DFT results

Ca2SCl2 in R-3m | r²SCAN+SOC | valence-band spin splitting: 0.00 meV | spin-splitting coefficient αVB: 0.00 eV Å | CB spin splitting: 0.00 meV | spin-splitting coefficient αCB: 0.00 eV Å
Na₂O₂·8H₂O in #15 | r²SCAN+SOC | valence-band spin splitting: 0.00 meV | spin-splitting coefficient αVB: 0.00 eV Å | CB spin splitting: 0.00 meV | spin-splitting coefficient αCB: 0.00 eV Å
MgHgSn₂As₄ in #82 | r²SCAN+SOC | valence-band spin splitting: 0.00 meV | spin-splitting coefficient αVB: 0.06 eV Å | CB spin splitting: 1 meV | spin-splitting coefficient αCB: 0.62 eV Å
Cs₃SrCd₂F₉ in #164 | r²SCAN+SOC | valence-band spin splitting: 0.00 meV | spin-splitting coefficient αVB: 0.00 eV Å | CB spin splitting: 0.00 meV | spin-splitting coefficient αCB: 0.00 eV Å
RbSbSe₂ in #2 | r²SCAN+SOC | valence-band spin splitting: 0.00 meV | spin-splitting coefficient αVB: 0.00 eV Å | CB spin splitting: 0.00 meV | spin-splitting coefficient αCB: 0.00 eV Å
Cs₂Li₂ZrTe₄ in #21 | r²SCAN+SOC | valence-band spin splitting: 6 meV | spin-splitting coefficient αVB: 0.16 eV Å | CB spin splitting: 4 meV
CsZn4SbO7 in P63mc | r²SCAN+SOC | valence-band spin splitting: 8 meV | CB spin splitting: 0.00 meV
Ca10Al6Si13N30 in P1 | r²SCAN+SOC | valence-band spin splitting: 1 meV | CB spin splitting: 0.00 meV
C24H22Cu2I2N4 in P-1 | r²SCAN+SOC | valence-band spin splitting: 0.00 meV | spin-splitting coefficient αVB: 0.00 eV Å | CB spin splitting: 0.00 meV | spin-splitting coefficient αCB: 0.00 eV Å
MgZnSi₂O₆ in #15 | r²SCAN+SOC | valence-band spin splitting: 0.00 meV | spin-splitting coefficient αVB: 0.00 eV Å | CB spin splitting: 0.00 meV | spin-splitting coefficient αCB: 0.00 eV Å
YSc₂N₃ in #164 | r²SCAN+SOC | valence-band spin splitting: 0.00 meV | spin-splitting coefficient αVB: 0.00 eV Å | CB spin splitting: 0.00 meV | spin-splitting coefficient αCB: 0.00 eV Å
Cs₂Ag₂CdCl₆ in #166 | r²SCAN+SOC | valence-band spin splitting: 0.00 meV | spin-splitting coefficient αVB: 0.00 eV Å | CB spin splitting: 0.00 meV | spin-splitting coefficient αCB: 0.00 eV Å
Tl₃PbZn₂F₉ in #164 | r²SCAN+SOC | valence-band spin splitting: 0.00 meV | spin-splitting coefficient αVB: 0.00 eV Å | CB spin splitting: 0.00 meV | spin-splitting coefficient αCB: 0.00 eV Å
Ba₂LaPaS₆ in #14 | r²SCAN+SOC | valence-band spin splitting: 0.00 meV | spin-splitting coefficient αVB: 0.00 eV Å | CB spin splitting: 0.00 meV | spin-splitting coefficient αCB: 0.00 eV Å
lanthanum iodide in #63 | r²SCAN+SOC | valence-band spin splitting: 0.00 meV | spin-splitting coefficient αVB: 0.00 eV Å | CB spin splitting: 0.00 meV | spin-splitting coefficient αCB: 0.00 eV Å
PHSF2 in P21/c | r²SCAN+SOC | valence-band spin splitting: 0.00 meV | spin-splitting coefficient αVB: 0.00 eV Å | CB spin splitting: 0.00 meV | spin-splitting coefficient αCB: 0.00 eV Å
C₂₆H₄₀O₂ in #2 | r²SCAN+SOC | valence-band spin splitting: 0.00 meV | spin-splitting coefficient αVB: 0.00 eV Å | CB spin splitting: 0.00 meV | spin-splitting coefficient αCB: 0.00 eV Å
IrAsCl2 in P3m1 | r²SCAN+SOC | valence-band spin splitting: 75 meV | CB spin splitting: 72 meV
K₂GeBr₂Cl₂ in #139 | r²SCAN+SOC | valence-band spin splitting: 0.00 meV | spin-splitting coefficient αVB: 0.00 eV Å | CB spin splitting: 0.00 meV | spin-splitting coefficient αCB: 0.00 eV Å
KBaI₃ in #63 | r²SCAN+SOC | valence-band spin splitting: 0.00 meV | spin-splitting coefficient αVB: 0.00 eV Å | CB spin splitting: 0.00 meV | spin-splitting coefficient αCB: 0.00 eV Å
CaAlNbO₅ in #15 | r²SCAN+SOC | valence-band spin splitting: 0.00 meV | spin-splitting coefficient αVB: 0.00 eV Å | CB spin splitting: 0.00 meV | spin-splitting coefficient αCB: 0.00 eV Å
KGe₃TaO₉ in #188 | r²SCAN+SOC | valence-band spin splitting: 0.00 meV | CB spin splitting: 0.00 meV
C₁₂H₁₄N₂O₆P₂Zn in #2 | r²SCAN+SOC | valence-band spin splitting: 0.00 meV | spin-splitting coefficient αVB: 0.00 eV Å | CB spin splitting: 0.00 meV | spin-splitting coefficient αCB: 0.00 eV Å
LaZnCl₅ in #15 | r²SCAN+SOC | valence-band spin splitting: 0.00 meV | spin-splitting coefficient αVB: 0.00 eV Å | CB spin splitting: 0.00 meV | spin-splitting coefficient αCB: 0.00 eV Å